Simulation summary

DFT (LDA) gives CuCo2BiO4 in No. 12 a heat of formation of -1.04 eV atom⁻¹.
MACE-MPA-0 (machine-learned potential) predicts that InGa2PAs2 in No. 119 has a heat of formation of -0.31 eV atom⁻¹.
DFT-r2SCAN gives ZrTiGe2Si2 in F222 (remark: doubtful: it includes the strain energy of another functional's geometry) a heat of formation of -0.44 eV atom⁻¹.
SevenNet-l3i5 (machine-learned potential) gives YGa2AlN4 in P-42m a heat of formation of -0.82 eV atom⁻¹.